crystal	symmetry	theory	E$_{f}$ [eV atom⁻¹]
Ag$_{3}$Cd$_{3}$In	Ama2	DFT-PBEsol	-0.06
AlSi2C2N	R3m	DFT-r2SCAN	-0.71